Pd₂CeAs₂ (I4/mmm, no. 139); r²SCAN; mass per unit volume: 8.67 g/cm3; energy above the convex hull of competing phases: 25 meV atom⁻¹; cohesive energy: 4.52 eV/atom; DOS at EF: 0.37 per eV per atom